Computed values

Formula & Symmetry & lab value & Functional & Result \\
\hline
Co1 F6 Mn2 & P$\bar{3}$1m & - & r2SCAN & ρ 4.30 g/cc; ΔE vs. competing phases 52 meV/atom; cohesive energy E$_{c}$ 4.45 eV per atom \\
Co2 Ge1 Mg1 & Fm$\bar{3}$m & - & r2SCAN & ρ 7.32 g/cc; cohesive energy E$_{c}$ 3.79 eV per atom; density of states at the Fermi level 0.211 per eV per atom \\
Fe2 O3 & C2/c & Fe2 O3 (hexagonal, R-3c): density = 5.24 g/cm³ & r2SCAN+U & ρ 4.84 g/cc; ΔE vs. competing phases 59 meV/atom \\
LiMn4O8 & Pm & - & r2SCAN+U & maximum local moment m$_{max}$ 3.26 μ_B; spontaneous magnetization 0.00 T; lowest energy among non-FM spin configurations, referenced to FM -3.2 meV per magnetic atom \\